| Crystal | Space group | System | experiment | Functional | Remark | low-frequency dielectric constant |
|---|---|---|---|---|---|---|
| Zn3SeTeS | Cc | - | - | r²SCAN | - | 9.8 |
| Na2YBiTe4 | P2/m | - | - | r²SCAN | - | 24.5 |
| Mg2GeO4 | I-42m | - | - | GGA-PBEsol | - | 5.7 |
| LiVN2 | I-42d | - | - | GGA-PBEsol | - | 20.6 |
| thortveitite (Sc2Si2O7) | - | (001)-plane biaxial strain: -1.2% | - | GGA-PBEsol | - | 10.4 |
| TaNO | C2/m | +1.2% biaxial strain in the (100) plane | - | GGA-PBEsol | - | 39.9 |
| SrSnN2 | I-42d | - | - | GGA-PBEsol | doubtful | 15.9 |
| M'-YTaO4 | P2/c | (100)-plane biaxial strain: +1% | - | GGA-PBEsol | - | 16.8 |
| Cs2Rb2BeAsP | R3m | - | - | r²SCAN+D3(BJ)-ATM | - | 8.2 |
| Mg2In3GaO8 | R-3m | (11-20)-plane biaxial strain: -3.6% | - | GGA-PBEsol | - | 9.7 |
| Y2MoO6 | I-42m | - | - | GGA-PBEsol | - | 12.5 |
| Ga4Se3STe2 | Cm | - | - | r²SCAN | - | 8.7 |
| BaHBrCl | Pm | - | - | GGA-PBEsol | - | 8.8 |
| ilmenite-type ZnTiO3 | - | (0001) plane strained biaxially by +2.4%, remaining dimensions unchanged | unstrained ZnTiO3 (R-3): static permittivity 21 (ceramic, at microwave frequency) | r²SCAN | - | 31.3 |
| Ti4Pt4GeSi3 | I-42m | - | - | GGA-PBEsol | doubtful | 23.3 |
| Ca2PAt | R-3m | - | - | r²SCAN | - | 11.8 |